Computed values

| formula | symmetry | system | functional | result | measured |
|---|---|---|---|---|---|
| monoclinic LiFeF4 | P21/c | - | r²SCAN+U | largest atomic moment 4.03 μB; magnetisation 0.00 T; lead of parallel spins over the best other order -57 meV per magnetic atom | - |
| trigonal Sr9Y2O12 | P-3m1 | - | r²SCAN+rVV10 | volume 16.2 Å³ per atom | - |
| CaAl2O4 | P21/m | - | r2SCAN | formation energy -3.33 eV per atom | CaAl2O4 (P21/c): formation enthalpy -2323 kJ/mol (298 K) |
| orthorhombic LaNiSn2 | Cmcm | - | r2SCAN | net magnetic moment 0.00 μB per atom | - |
| orthorhombic CoNiPt (113) surface | Ama2 | - | r2SCAN | surface energy 2.07 J/m² | - |
| trigonal MgBe2Ti4N6 | P3m1 | - | r2SCAN | density 4.56 g/cm³; cohesive energy 5.92 eV/atom; states at Fermi level 0.211 per eV per atom | - |
| trigonal PtTe5 | P-3m1 | - | r²SCAN+D4 | formation energy -0.16 eV per atom | - |
| NF3 | P63mc | (10-12) surface | r²SCAN+rVV10 | surface energy 0.09 J/m² | - |